First-principles data

At the PBEsol+D3(BJ) level, Be2SeS (Imma) (remark: doubtful: it includes the strain energy of another functional's geometry) shows an enthalpy of mixing ΔH_mix from the P4/nmm end members BeSe and BeS of 1.830 meV per atom.